Crystal, Symmetry, Theory, Result
CaCoIrP₂, "I4̄m2, no. 119", r2SCAN, ⟨q_Bader⟩(Ca) 1.39 e; ⟨q_Bader⟩(Co) 0.22 e; ⟨q_Bader⟩(Ir) -0.69 e; ⟨q_Bader⟩(P) -0.46 e
Mg₂PdIn, "P6₃/mmc, no. 194", r2SCAN, ⟨q_Bader⟩(Mg) 1.47 e; ⟨q_Bader⟩(Pd) -2.56 e; ⟨q_Bader⟩(In) -0.38 e